Crystal & Symmetry & Theory & Result \\
\hline
orthorhombic C2Cl4N3P & Cmcm, No. 63 & rVV10 & hole eff. mass (directional harmonic avg.) 1.680 m_e \\
monoclinic AlInTeSe2 & Cm, No. 8 & r2SCAN+D3(BJ) & hole eff. mass (directional harmonic avg.) 0.581 m_e; G_Hill 16.04 GPa; Young's modulus E in the Hill approximation 41.11 GPa; Poisson's ratio νH in the Hill approximation 0.282 \\